First-principles data

| Formula | System | Theory | Remark | Zn 1s XPS binding energy shift (initial-state approximation) referenced to the mean of all Zn sites in the defect-free film [eV] | Initial-state ΔBE(Zn 1s) vs. the same atom without the defect [eV] |
|---|---|---|---|---|---|
| low-density a-InGaZnO<sub>4</sub> model with ρ = 5.24 g·cm⁻³ | Zn atom (bonded to 4 O; 2.11 Å from the defect) at an O vacancy holding one H (charge +1; as H on metal; the missing O was bonded to 1 Ga and 2 Zn; nearest metals Ga at 1.9 Å, Zn at 2.1 Å, Zn at 2.2 Å, Zn at 3.0 Å and Ga at 3.0 Å) | DFT (r2SCAN) | not checked against measurements; a learned potential made the glass; includes a lasting rearrangement of the glass; without the cell's charged background, about 0.2 eV higher per unit of positive charge; with the core hole its sign may differ | 0.04 | 0.13 |